With B3LYP-D4/C-PCM with no outer waters, we obtain for the monoanion [VO₂(C₂H₄NO₂)(OH)]⁻ in water solution (distorted trigonal bipyramidal, singlet, ligand bound by 1 amine N and 1 carboxyl O; ligand, in any protonation state: glycinate) a bond length from V to the ligand's carboxyl O of 2.042 Å, a bond length from V to the ligand's amine N of 2.183 Å, a bond length from V to oxo of 1.630 Å and a bond length from V to hydroxide of 1.870 Å.